Calculated properties

* KCoZr2F11 in C2/m: r2SCAN total magnetic moment per atom 0.20 Bohr magnetons per atom
* ordered MnHg0.5Cd0.5 in Fm-3m, No. 225, uniaxial [111] strain of +2.4%, laterally clamped: LDA total magnetic moment per atom 0.00 Bohr magnetons per atom
* β-MnO2, uniaxially strained by +1% along [001]: PBEsol total magnetic moment per atom 0.00 Bohr magnetons per atom
* Mn5Pt2Re in P4/mmm, No. 123, +3% equibiaxial strain in (001), other strain components zero: PBE total magnetic moment per atom 0.71 Bohr magnetons per atom
* Fe2OPbS2 in Pmmn, No. 59, constrained to the BaFe2OS2 lattice: LDA total magnetic moment per atom 1.13 Bohr magnetons per atom
* L21 MnNi2Si: optB86b-vdW total magnetic moment per atom 0.92 Bohr magnetons per atom
* F6LiRh in R-3, No. 148: r2SCAN total magnetic moment per atom 0.25 Bohr magnetons per atom
* gamma′-CFe4 in Pm-3m, No. 221: LDA total magnetic moment per atom 1.56 Bohr magnetons per atom
* Br2MnO2Ti in Pmm2, No. 25: rev-vdW-DF2 total magnetic moment per atom 0.83 Bohr magnetons per atom
* PS3Ti in R-3, No. 148, +2% equibiaxial strain in (0001), other strain components zero: PBE+D3(BJ) total magnetic moment per atom 0.12 Bohr magnetons per atom
* O5V2 in I4/mmm, No. 139, constrained to the Ta2O5 lattice: PBE total magnetic moment per atom 0.00 Bohr magnetons per atom
* O4VW in Cmmm, No. 65: PBE total magnetic moment per atom 0.35 Bohr magnetons per atom